First-principles data

We ran BEEF-vdW on rev-vdW-DF2 geometries on an ordered monolayer of the thiol C11H25NS (R-SH → RS* + H*, R = 11-aminoundecyl, H* on a surface anion) on bare ($\bar{1}$11) surface of the monoclinic polymorph of HfO$_{2}$ (remark: this kind of calculation missed its lab check; at one density or more, protons moved, so the layer isn't quite the equation's product) and found that its molecular surface concentration (2.29 or 4.58, whichever has the lower energy per molecule) is 2.29 molecules/nm².

We ran rev-vdW-DF2 on an ordered monolayer of the carboxylic acid C13H23F3O2 (R-COOH → RCOO* + ½ H2, R = 12,12,12-trifluorododecyl) on clean copper (111) surface (remark: this kind of calculation missed its lab check) and found that its coverage Γ of lowest E per molecule (tested at 3.04, 3.64 and 4.55) is 4.55 molecules/nm².

We ran r²SCAN+rVV10 on rev-vdW-DF2 geometries on an ordered monolayer of the phosphonic acid C8H19O3P (R-PO(OH)2 → RPO3* + H2, R = octyl) on clean cobalt (0001) surface (remark: this kind of calculation missed its lab check) and found that its coverage Γ of lowest E per molecule (tested at 3.17, 3.81 and 4.76) is 4.76 molecules/nm².

We ran r²SCAN+rVV10 on rev-vdW-DF2 geometries on an ordered monolayer of the alcohol C10H5F17O (R-OH → RO* + H*, R = 1H,1H,2H,2H-perfluorodecyl, H* on a surface anion) on bare α-Al2O3(0001) (remark: this kind of calculation missed its lab check; at one density or more, a surface atom has sunk, which raises the work function, and another form may be as low) and found that its coverage Γ of lowest E per molecule (tested at 2.04, 2.56 and 3.41) is 2.04 molecules/nm².